First-principles data

* PbAlO(BO3) (space group Pnma): r2SCAN+rVV10, corrected for spin-orbit coupling calculated band gap 3.1 eV
* Ca3Ga3TaSi2O14 (space group P321): DFT (PBE) calculated E_g^dir 4.04 eV
* rock-salt SrTe (space group Fm-3m): rev-vdW-DF2 C33 86.1 GPa, C44 15.0 GPa, C66 15.0 GPa
* wolframite InNbO4: B3LYP bulk modulus K 176 GPa [experiment: bulk modulus = 179 GPa (wolframite)]
* monoclinic Ga2S3 (space group Cc): r2SCAN meta-GGA (remark: the highest polar mode's) TO(Γ) frequency 405 cm-1 [experiment: Ga2S3 (γ, F-43m): zone-centre TO phonon = 9.45 THz (298 K, infrared reflectivity)]
* In4Se3 (space group Pnnm): rVV10 volume per atom 29 A^3/atom
* chalcopyrite ZnSnAs2: PBE+D3 ΔH_f -0.1 eV/atom [experiment: formation enthalpy = -58.6 kJ/mol]
* Sr5Nb4O15 (space group No. 165): r2SCANh ΔH_f -3.2 eV/atom